Compound & Case & Method & Remark & Result \\
\hline
hydrogenated amorphous silicon carbon nitride (SiCN:H) with 39 at.% H (model composition Si$_{36}$N$_{22}$C$_{28}$H$_{54}$) & reaction Si-C + H2S → Si-SH + H-C of one molecule with one Si-C bond, at one 1.89 Å bond picked for a low transition state and for a low product, with the attacked Si bonded to 1 H, 1 N and 2 C, and the leaving C to 1 H and 3 Si at angles of 90°, 110° and 146° to the bond, in the product & r2SCAN+rVV10 & the glass is a bond-switching model & distance from the attacked Si to the leaving C 3.84 Å; distance from the attacked Si to the molecule's S 2.17 Å; distance from the molecule's S to the transferred H 4.03 Å; distance from the leaving C to the transferred H 1.10 Å \\
low-k organosilicate glass (SiCOH) with a 2:3 CH3:Si ratio (Si$_{27}$C$_{18}$O$_{45}$H$_{54}$ supercell) & reaction Si-CH3 + CH3OH → Si-OCH3 + CH4 of one molecule with one Si-CH3 bond, pre-reaction complex at one representative 1.83 Å Si–C bond, attacked Si coordinated by 3 O and 1 C, leaving C by 3 H and 1 Si at 109°, 111° and 112° to that bond & r2SCAN+rVV10 & the glass is a bond-switching model & distance from the attacked Si to the leaving C 1.83 Å; distance from the attacked Si to the molecule's O 3.76 Å; distance from the molecule's O to the transferred H 0.97 Å; distance from the leaving C to the transferred H 2.94 Å \\
amorphous Si$_{40}$C$_{44}$H$_{60}$ (SiC:H, [H] = 42 at.%) & reaction Si-C + H2O → Si-OH + H-C of one molecule with one Si-C bond, at one 1.92 Å bond picked for a low transition state, with the attacked Si bonded to 1 H and 3 C, and the leaving C to 4 Si at angles of 82°, 110° and 130° to the bond, at the transition state & r2SCAN+rVV10 & the glass is a bond-switching model & distance from the attacked Si to the leaving C 2.55 Å; distance from the attacked Si to the molecule's O 1.81 Å; distance from the molecule's O to the transferred H 0.98 Å; distance from the leaving C to the transferred H 2.35 Å \\
amorphous SiOCN with 11% H (modelled as Si40O40N18C10H14) & reaction Si-C + HF → Si-F + H-C of one molecule with one Si-C bond, at one 1.98 Å bond picked for a low transition state, with the attacked Si bonded to 2 O, 1 N and 1 C, and the leaving C to 2 H and 2 Si at angles of 97°, 109° and 140° to the bond, in the product & r2SCAN+rVV10 & the glass is a bond-switching model & distance from the attacked Si to the leaving C 3.53 Å; distance from the attacked Si to the molecule's F 1.59 Å; distance from the molecule's F to the transferred H 2.23 Å; distance from the leaving C to the transferred H 1.09 Å \\